Mo2N (space group I41/amd), Al migration by the vacancy mechanism, on Mo's site, paired with a vacancy of Mo
functional: PBEsol on r2SCAN geometries
remark: not checked against measurements; the host's order may not be its lowest; the perfect host can distort, which makes this less sure; activation energies built on it missed their lab check
activation energy for migration in the [010] direction: 2.78 eV
upper bound on the migration barrier for three-dimensional diffusion: 2.78 eV
E_saddle,max (solute hops) − E_min (solute–vacancy pair): 0.69 eV

protolytic cleavage of a ligand from MoCl4 by CH3CH(CH3)OH yielding Mo(CH3CH(CH3)O)Cl3 and HCl in the gas phase
functional: PBE0-D3(BJ)//ωB97X-D3(BJ)
remark: the same calculation in ωB97M-V missed its lab check on activation energies; the saddle lies below the separated products
transition-state enthalpy relative to the separated reactants at 298 K for the triplet pathway: -15.4 kJ mol⁻¹

pyrite-type PtBi2 (space group Pa-3), r2SCAN structure
functional: r²SCAN
remark: without dispersion, so weakly bound layers or chains may lie too far apart
average carrier speed at the Fermi level: 6.79 ×10⁵ m/s

single Rh atom adsorbed on Rh(111) with 23.8 preadsorbed B atoms per nm², 1.01 nm² cell
functional: optB88-vdW//rev-vdW-DF2
remark: the same calculation in rev-vdW-DF2 missed its lab check on clean surfaces; the surface itself rearranges; the layer rearranges into a lower form than its reference; an adsorbed state may be short-lived; the layer has a lower arrangement that the search missed
ΔEf (reference: Rh(s)): -0.19 eV
change in adsorption energy relative to the clean surface (positive = weaker binding): -1.66 eV

gaseous Mo(CO)4(CNMe), name: tetracarbonyl(methyl isocyanide)molybdenum
functional: r2SCAN-D4//ωB97X-D3(BJ)
IE_v: 7.72 eV

pseudomorphic Zn on clean TaC(100)
functional: RPBE
remark: the same calculation in r2SCAN+rVV10 missed its lab check on wetting; a layer relaxed to another structure in this method
layer-resolved formation energy per atom, ML 2, relative to unstrained bulk metal: -0.03 eV
layer-resolved formation energy per atom, ML 3, relative to unstrained bulk metal: 0.00 eV

non-crystalline InGaZnO4, O atom (bonded to 1 In and 2 Ga; 3.10 Å from the defect) at an O vacancy (charge +2; the missing O was bonded to 2 In and 1 Ga; nearest metals Ga at 2.4 Å, In at 2.5 Å, In at 2.5 Å, Ga at 3.0 Å and Zn at 3.1 Å)
functional: r²SCAN
remark: not checked against measurements; a learned potential made the glass; without the cell's charged background, about 0.2 eV higher per unit of positive charge; with the core hole its sign may differ
initial-state O 1s binding energy relative to the average for oxygen in the defect-free film: 0.14 eV
initial-state O 1s core-level binding energy shift relative to the same atom in the defect-free structure: 0.34 eV

amorphous In-Ga-Zn oxide (In:Ga:Zn = 2:2:1), In atom (bonded to 5 O; 3.20 Å from the defect) at interstitial H (charge +1; as a hydroxyl; nearest metals Ga at 2.3 Å, Ga at 2.4 Å, Ga at 2.6 Å, Zn at 2.7 Å and In at 2.7 Å)
functional: r²SCAN
remark: not checked against measurements; a learned potential made the glass; without the cell's charged background, about 0.2 eV higher per unit of positive charge; with the core hole its sign may differ
initial-state In 1s binding energy relative to the average for indium in the defect-free film: 0.36 eV
initial-state In 1s core-level binding energy shift relative to the same atom in the defect-free structure: 0.14 eV

dissociative electron attachment to gas-phase MoSF2 yielding MoSF⁻ + F
functional: PBE0-D3(BJ)//ωB97X-D3(BJ)
remark: not checked against measurements; a ground state's spin is unsure
0 K thermochemical limit for the reaction: 3.50 eV

GaN (gallium nitride), B-for-Ga substitution next to a Ga-site vacancy, charge -1, spin 1, about C1 symmetry, nucleus: B with 4 N at 1.60 to 1.66 Å, part of the defect, 1.6 Å from the atom with the most spin
functional: r2SCAN on HSE06 geometries
remark: in a test radical the isotropic part was over 25% off the all-electron value
a_iso(¹¹B): -13.0 MHz
¹¹B anisotropic hyperfine constant b (A∥ = a + 2b): 1.29 MHz

α-Ti (space group P63/mmc, No. 194), H_i migration, path: the lowest for long-range travel
functional: PBEsol
remark: a rival form or path lies close; this method missed its lab check
migration volume (positive if pressure raises the barrier): 1.8 Å3
strain derivative of the migration barrier for biaxial strain in the (001) plane (tensile positive): -2 meV/%
(∂Em/∂ε)_min over orientations, uniaxial stress along [100], tension positive: -11 meV/%
upper limit over orientations of the slope of hopping barrier versus tensile strain, uniaxial loading along [100]: 20 meV/%

hydroxylated monoclinic HfO2(-111), with 2.3 terminal OH and 2.3 bridging OH per nm², surface Hf atom (bonded to 6 O, and to N of the adsorbate; 1.9 Å below the adsorbate-free surface's top heavy atom) beside intact adsorbed NF3, coverage 0.76 per nm²
functional: r2SCAN ΔSCF on r2SCAN+rVV10 geometries
remark: its lab check passed, but had no case like this; at best metastable, as a reacted form is lower; less sure for a transition metal in a compound
ΔBE(Hf 4f7/2) vs. the substrate peak: 0.19 eV
ΔBE_initial(Hf 4f7/2) vs. substrate peak: 0.12 eV
Hf 4f7/2 XPS shift due to final-state effects, measured from the substrate's own peak: 0.07 eV

gas-phase dissociation PHMe2 → PHMe + CH3
functional: r2SCAN-D4//ωB97X-D3(BJ)
remark: not checked against measurements
ΔE_diss(0 K): 2.79 eV

NiCl2 bulk (space group R-3m), etch reaction NiCl2(s) + dmpe(g) → NiCl2(dmpe)(g) (dmpe = 1,2-bis(dimethylphosphino)ethane)
functional: ωB97M-V//r2SCAN+rVV10
remark: only r2SCAN+rVV10 has a lab check's verdict; another spin state is close in energy
overall reaction energy, normalized per atom removed: 0.14 eV

gas-phase ion-pair formation e⁻ + In(allyl)Me → In(allyl)⁺ + CH3⁻ + e⁻
functional: r2SCAN-D4//ωB97X-D3(BJ)
remark: not checked against measurements
0 K thermochemical limit for the reaction: 7.74 eV

a single Cu adatom on two layers of pseudomorphic Ni on Co(0001)
functional: r2SCAN+rVV10
remark: this method missed its lab check on metal adatoms; the added element's arrangement is assumed
Eb of the adatom relative to the free atom (negative = bound): -3.332 eV